Calculated properties

Within HSE06, the (110) surface of TiNbWAl (P4mm) (4.6 Å film) is found to have a D(E) averaged from about 0.2 eV below to about 0.2 eV above E_F of 0.639 states/eV per atom.
Neutral Sᵢ in MnS₆Y₂Zr (R3) (periodic cell with 30 atoms) was studied in HSE06, where its calculated widest gap in the density of states around E_F equals 2.326 eV, its calculated gap between the highest occupied and lowest unoccupied levels equals 2.326 eV, its total spin magnetic moment of the cell equals 15 Bohr magnetons and its largest on-site spin moment equals 4.505 Bohr magnetons.
Within PET-MAD-S 1.6 (machine-learned potential), the (11-20) facet of Mo₂Ti (P-3m1) (film 8.8 angstroms in thickness) is found to have a specific surface energy of 2.8 J m⁻².
Within GGA-PBEsol, the (010) facet of BiCaCu (Pnma) (film 11.5 angstroms in thickness) (remark: doubtful: the gap is so narrow that the bands may be crossed or inverted) is found to have a calculated bandgap of 0.1 eV.
Ag₂Au₂BiIn₂Sb (Amm2) was studied in PET-OMAD-S (machine-learned potential), where its heat of formation equals 0.0 eV per atom.
Cd_Ag (next to 2 Ag, 4 Cu, 2 In and 3 Sn) in Ag₃Cu₂InSn₂ (Pm) (1-in-12 replacement) was studied in HSE06, where its D(E) averaged from about 0.4 eV below to about 0.4 eV above E_F equals 0.262 states/eV per atom.
The (100) surface of Ca2Pd3 (P4/mbm) (10.5 Å film) was studied in MS-PBEl (remark: doubtful: it includes the strain energy of another functional's geometry), where its specific surface energy equals 0.9 J m⁻².
Within PET-OMAD-S (machine-learned potential), Ge₅Te₆ (C2/m) is found to have a G_Hill of 21.23 GPa, an aggregate Young's modulus Y (VRH) of 54.51 GPa, a polycrystalline Poisson's ratio ν (Hill average) of 0.284, a polycrystalline longitudinal sound velocity of 3.294 km s⁻¹, a transverse acoustic velocity v_T in polycrystalline form of 1.810 km s⁻¹ and a Debye temperature from elastic wave velocities of 202.0 K.
Te_Se (next to 3 Y) in La₃Se₆Y₂ (C2/m) (1-in-18 replacement) was studied in HSE06+D3(BJ), where its D(E) averaged from about 0.4 eV below to about 0.4 eV above E_F equals 0.259 states/eV per atom.
SnGe3 (C2) was studied in mBEEF, where its D(E) averaged from about 0.4 eV below to about 0.4 eV above E_F equals 0.038 states/eV per atom.
Within r²SCAN, Al₂CuYZn (I4mm) is found to have a length of lattice vector a of 4.065 Å and a lattice parameter c of 10.65 Å.
Ge₃O₈Sn (C2) was studied in HSE06, where its calculated widest gap in the density of states around E_F equals 4.859 eV and its calculated gap between the highest occupied and lowest unoccupied levels equals 4.859 eV.